[r2SCAN meta-GGA] Pd2NiTe6 in C2/m, #12, (0 1 0) surface, 4.0 Å film: specific surface energy = 0.39 J m-2
[HSE06 hybrid DFT] K2ThAu2Te4 in C2/m, #12, Au_Th⁰, 36-atom cell: calculated largest eigenvalue gap in the neighborhood of the Fermi level = 0.789 eV, calculated energy gap between occupied and unoccupied states = 0.000 eV
[DFT-LDA] RuCu2Al3 in P4/mmm: calculated bandgap energy = 0.00 eV
[r2SCAN meta-GGA] HfTaC2 in P4/nmm, #129, (1 0 0) surface, 4.8 Å film (remark: doubtful: it includes the strain energy of another functional's geometry): specific surface energy = 3.79 J m-2
[r2SCAN meta-GGA] IrCu3 in P63/mmc, #194, C_i⁰, 24-atom cell: near-Fermi-level density of states (DOS, window half-width ≈ 0.4 eV) = 0.692 states/eV per atom
[DFT (PBEsol)] PdNi3Se6 in R3, #146, V_Ni⁰ (site 3 of 3), 30-atom cell: near-Fermi-level density of states (DOS, window half-width ≈ 0.4 eV) = 0.579 states/eV per atom
[revTPSS] Ba2HfO4 in I4/mmm, #139, (0 0 1) surface, 13.3 Å film: EA = 0.73 eV
[rev-vdW-DF2] Pt3SeS5 in Cm, #8, 2D form, 2 layers (remark: doubtful): EA = 4.51 eV
[r2SCAN meta-GGA] Cd2ZnSe3 in P3m1, #156, (11-20) surface, 8.4 Å film: VBM depth below vacuum = 6.00 eV
[DFT (PBEsol)] ullmannite-type IrSbS, (0 0 1) surface, 15.1 Å film: specific surface energy = 1.35 J m-2
[r2SCAN+rVV10] CrCdO6I in P312, #149, (11-20) surface, 5.1 Å film (remark: not the ground state; doubtful: it includes the strain energy of another functional's geometry): specific surface energy = 0.75 J m-2
[HSE06 hybrid DFT] Zn3In, film, in (001) orientation,, about 8 Å thick: near-Fermi-level density of states (DOS, window half-width ≈ 0.2 eV) = 0.260 states/eV per atom